First-principles data

formula  symmetry  method  E_form [eV per atom]  experiment
TiTcSi  Pnma, orthorhombic  r2SCAN meta-GGA  -0.74  -
tantalum disilicide  Fddd, orthorhombic  r2SCAN meta-GGA  -0.43  TaSi2 (P6222): formation enthalpy -27.9 kcal/mol (298 K)